Al3AsTe3 (space group Cm, no. 8) was studied in r2SCAN+rVV10, where its modulus of rigidity (G) equals 27 GPa and its Young's modulus (Y) equals 66 GPa.

Within r2SCAN+rVV10, AgHC2O2 (space group P21/c, no. 14) is found to have a modulus of rigidity (G) of 14 GPa and a Young's modulus (Y) of 38 GPa.